Simulation summary

compound & symmetry & system & functional & result \\
\hline
Zn2SnTe3 & P-3m1, #164 & - & HSE06 & elastic constant C33 89.48 GPa; elastic constant C44 28.38 GPa; Poisson's ratio (Hill average) 0.287; longitudinal speed of sound in a polycrystal 3.662 km/s; transverse speed of sound in a polycrystal 2.001 km/s; elastic Debye temperature 224.1 K \\
Cd2BiSbO6 & R-3, #148 & - & B3PW91 & onset of strong absorption (10 per μm) 4.200 eV; reflectance at 589 nm 13.68 %; refractive index at 589 nm 2.174; extinction coefficient at 589 nm 0.000; refractive index at 193 nm 2.179; extinction coefficient at 193 nm 0.829 \\
CH3N3O2S & P-1, #2 & ε_[001] = +3%, uniaxial & LDA & mean electron effective mass 7.34 m_e \\
CBr4 & I-42m & - & r2SCAN+D3(BJ) & mean electron effective mass 1.23 m_e \\